{"compound": "MgZnO2", "space_group": "R-3m", "method": "PBE+D3(BJ)", "volume [Å³/atom]": 9.7}
{"compound": "Sb4Se3Te3", "space_group": "Pm", "method": "LDA", "remark": "doubtful: the gap is so narrow that the bands may be inverted", "mean electron effective mass [m_e]": 0.30}
{"compound": "TaWO4", "space_group": "P-6m2", "method": "rVV10", "density [g/cm³]": 9.762, "mean distance to the nearest neighbour [Å]": 2.082, "lattice constant a [Å]": 2.929, "lattice constant c [Å]": 9.819, "mean distance from the O site to its 3 nearest neighbours [Å]": 2.082}
{"compound": "GeSSe", "space_group": "Pc", "method": "PET-OMat-S+D3(BJ) (machine-learned potential)", "volume [Å³/atom]": 24.6}
{"compound": "Cd3Zn5S8", "space_group": "P3m1", "system": "+3% uniaxial strain along [1-100], other dimensions held", "method": "HSEsol", "calculated smallest direct gap [eV]": 2.168}
{"compound": "OsO3", "space_group": "Pm-3m", "method": "PBEsol", "lowest optical phonon at the zone centre (negative if imaginary) [cm⁻¹]": 321.0}
{"compound": "Y2InGaO6", "space_group": "P-6m2", "system": "under uniaxial strain of +2% in the [1-100] direction", "method": "r2SCAN", "volume [Å³/atom]": 13.4}
{"compound": "AuAlSe2", "space_group": "P3m1", "method": "MACE-MPA-0 (machine-learned potential)", "bulk modulus [GPa]": 47}
{"compound": "TaSTe", "space_group": "P-6m2", "method": "MACE-MPA-0 (machine-learned potential)", "remark": "doubtful: it includes the strain energy of another functional's geometry", "formation energy [eV/atom]": -0.64}
{"compound": "AgAl", "space_group": "P-6m2", "system": "+2% biaxial strain in the (0001) plane", "method": "PBEsol", "strain normal to the (0001) plane [%]": -1.814}
{"compound": "TiSi2C3", "space_group": "P3m1", "system": "-1.5% (0001) biaxial strain", "method": "PET-OMat-S (machine-learned potential)", "volume [Å³/atom]": 11.2}
{"compound": "In2B2P3As", "space_group": "Pmm2", "system": "+1.5% (100) biaxial strain", "method": "PBEsol", "lattice constant a [Å]": 3.506, "lattice constant b [Å]": 7.368, "lattice constant c [Å]": 5.683, "density [g/cm³]": 4.740, "mean distance to the nearest neighbour [Å]": 2.180, "shortest distance from In to its first shell of neighbours [Å]": 2.496}